* Cs2OsO5 (space group Fmm2): r2SCAN with the gap of HSE06, with independent particles 193 nm k value of the film 0.42, refractive index n of the film at 193 nm 1.70, thickness for OD 3 at 193 nm 254 nm
* Ir₃Se₈ (space group R-3, rhombohedral): DFT-r2SCAN bulk modulus B 96 GPa
* KTlGeS3 (space group C2/m): DFT-HSE06 calculated Eg 2.44 eV
* BaCu2O2 (space group I41/amd), (101) surface: DFT-r2SCAN surface energy 0.84 J m-2